Simulation summary

## Al2In3P3Sb2 [Cm]
HSE results
remark: doubtful: it includes the strain energy of another functional's geometry
mixing energy relative to In5P3Sb2 and Al5P3Sb2 in the Cm structure: 9.608 meV per atom

## Al4InP3Sb2 [Cm]
r²SCAN results
mixing energy relative to In5P3Sb2 and Al5P3Sb2 in the Cm structure: 12.28 meV per atom